{"formula": "Cu2 Si3 Zr2", "sg": "P4/nmm, No. 129", "xc": "r²SCAN", "computed VBM–CBM gap [eV]": 0.0}
{"formula": "Ge4 Na1 Pt4", "sg": "I422, No. 97", "xc": "r²SCAN", "E_f [eV per atom]": -0.5}
{"formula": "Li4Ni3Sn3Nb2O16", "sg": "Cm", "xc": "r2SCAN+U", "shear modulus G [GPa]": 67, "modulus of elasticity in tension [GPa]": 173}
{"formula": "double perovskite La₂MgRuO₆", "xc": "r²SCAN", "E_f [eV per atom]": -2.9}
{"formula": "K2 O2 Sn1", "sg": "P1̄, No. 2", "xc": "HSE06", "computed VBM–CBM gap [eV]": 2.2}
{"formula": "Sc2GeTe4", "sg": "C2/m", "xc": "r2SCAN+rVV10", "bulk modulus B [GPa]": 43}
{"formula": "Ag1 Al1 Na2 P2", "sg": "Cmce, No. 64", "xc": "r2SCAN+rVV10", "bulk modulus B [GPa]": 51}
{"formula": "(100)-oriented Ge3 Ir1 La1 surface", "sg": "I4mm, No. 107", "xc": "r²SCAN", "work function [eV]": 4.1}
{"formula": "rutile SnO₂", "sg": "P4₂/mnm, No. 136", "xc": "rev-vdW-DF2", "D_calc [g/cc]": 6.75, "E_hull (compound itself excluded from the hull) [meV atom⁻¹]": -444, "measured": "density 7 g/cm³ (288 to 298 K)"}
{"formula": "In7 Sb1 Se20", "sg": "Cm, No. 8", "xc": "HSE06", "computed band gap with SOC [eV]": 1.30}
{"formula": "K2 S6 Tc3", "sg": "C2/c, No. 15", "case": "elements: metals", "xc": "r2SCAN+rVV10", "formation energy E_f of the most favorable swap defect between two different elements [eV]": 6.04}
{"formula": "In6 Ir1 O12", "sg": "R3̄, No. 148", "xc": "r2SCAN+rVV10", "bulk modulus B [GPa]": 175}